First-principles data

tetragonal Fe5Ga2Si (I4/mmm), under biaxial strain of +0.75% in the (001) plane
functional: DFT-PBEsol
density of states within about 0.2 eV of the Fermi level: 0.735 states/eV per atom
spin polarisation near the Fermi level: 50.32 %
largest spin moment on one atom: 2.137 μB
magnetocrystalline anisotropy (positive for an easy axis): 0.040 meV/atom
magnetocrystalline anisotropy per volume (positive for an easy axis): 0.580 MJ/m³
orbital moment of the most magnetic element: 0.002 μB

Rb3RhO4 (I4/mmm)
functional: vdW-DF2
density of states within about 0.2 eV of the Fermi level: 0.484 states/eV per atom
spin polarisation near the Fermi level: 99.07 %
largest spin moment on one atom: 0.916 μB

cubic RhLi7 (Fm-3m), [001]–[110] shear strain: +3.38%
functional: SCAN+rVV10
density of states within about 0.2 eV of the Fermi level: 0.376 states/eV per atom
energy relative to the unstrained cell: 2.014 meV/atom
shear stress: 0.539 GPa

monoclinic Cr4Mo3 (C2/m)
functional: M06-SX
density of states within about 0.2 eV of the Fermi level: 0.383 states/eV per atom

tetragonal Ca2CrO4 (I4/mmm)
functional: optPBE-vdW
density of states within about 0.2 eV of the Fermi level: 0.371 states/eV per atom
spin polarisation near the Fermi level: 90.84 %
largest spin moment on one atom: 1.783 μB

tetragonal Zr8W (I4/mmm), under biaxial strain of +0.5% in the (001) plane
functional: DFT-HSE06
density of states within about 0.2 eV of the Fermi level: 1.272 states/eV per atom

Y2Hf2Ni3 (R-3m), on the lattice of Y2Hf2Ir3
functional: DFT (LDA)
density of states within about 0.2 eV of the Fermi level: 0.835 states/eV per atom

rhombohedral Co3Ga2In2 (R-3m), under biaxial strain of -1.5% in the (10-10) plane
functional: DFT-PBEsol
density of states within about 0.2 eV of the Fermi level: 0.827 states/eV per atom
energy relative to the unstrained cell: 4.638 meV/atom
mean in-plane stress, positive in tension: -3.244 GPa

cubic Ba2OsCoO6 (Fm-3m)
functional: WC
remark: not the ground state
density of states within about 0.2 eV of the Fermi level: 0.835 states/eV per atom
spin polarisation near the Fermi level: 21.04 %
largest spin moment on one atom: 2.555 μB

rhombohedral PdLi6 (R-3m)
functional: MS-PBEl
density of states within about 0.2 eV of the Fermi level: 0.354 states/eV per atom

Cr3Si-type Mo3Al, +2% strain along the [111] axis, no transverse cell relaxation
functional: DFT-PBEsol
density of states within about 0.2 eV of the Fermi level: 0.457 states/eV per atom
energy relative to the unstrained cell: 6.609 meV/atom
uniaxial stress, positive in tension: 7.286 GPa

trigonal RuNi2Al3 (P-3m1)
functional: LDA (VWN)
density of states within about 0.2 eV of the Fermi level: 0.510 states/eV per atom